Calculated properties

Calculations on KNaTaNbO6 (R3m) with MACE-MPA-0+D3(BJ) (machine-learned potential) (remark: doubtful: the cell and its end members may not have kept one structure) yield an excess enthalpy over a mechanical mixture of R3m K$_{2}$TaNbO$_{6}$ and R3m Na$_{2}$TaNbO$_{6}$ of 3.708 meV atom⁻¹.